Simulation summary

Sr2BiNbTe6 in P-3m1 by GGA-PBEsol → density ρ 5.877 g/cc, mean nearest-neighbour distance 2.955 Å, cell parameter a 7.377 Å, cell parameter along the c axis 7.450 Å, Bi-site bond length averaged over the 6 nearest neighbours 3.048 Å
MgAl in R-3m by GGA-PBE → density ρ 2.177 g/cc, mean nearest-neighbour distance 2.990 Å, cell parameter a 3.060 Å, cell parameter along the c axis 14.47 Å, Mg-site bond length averaged over the 12 nearest neighbours 3.025 Å
PbB2VO6 in R-3 by GGA-PBEsol → density ρ 5.641 g/cc, mean nearest-neighbour distance 1.550 Å, cell parameter a 4.899 Å, cell parameter along the c axis 15.96 Å, V-site bond length averaged over the 6 nearest neighbours 1.919 Å
Ti4CrFe2Ir in R3m by GGA-PBE → density ρ 8.307 g/cc, mean nearest-neighbour distance 2.545 Å, cell parameter a 4.265 Å, cell parameter along the c axis 20.83 Å, Ir-site bond length averaged over the 14 nearest neighbours 2.803 Å
TaNbN2 in Cm by GGA-PBE → density ρ 11.46 g/cc, mean nearest-neighbour distance 2.229 Å, cell parameter a 10.24 Å, cell length b 5.782 Å, cell parameter along the c axis 5.120 Å, conventional unit cell angle β 120.0 degrees
Hg2SSe in P3m1 by GGA-PBE → density ρ 7.352 g/cc, mean nearest-neighbour distance 2.635 Å, cell parameter a 4.337 Å, cell parameter along the c axis 21.31 Å, Hg-site bond length averaged over the 4 nearest neighbours 2.659 Å
Ta4NbV3C4 in Pm by r²SCAN → density ρ 11.01 g/cc, mean nearest-neighbour distance 2.099 Å, cell parameter a 4.815 Å, cell length b 3.060 Å, cell parameter along the c axis 10.42 Å, conventional unit cell angle β 92.26 degrees
fluorite-type SiO2 in Fm-3m by GGA-PBE → density ρ 4.116 g/cc, mean nearest-neighbour distance 1.989 Å, cell parameter a 4.594 Å, shortest Si–X distance (X any atom) 1.989 Å; vs measured: SiO2 (phase not stated): density 2.65 g/cm³ (crystalline)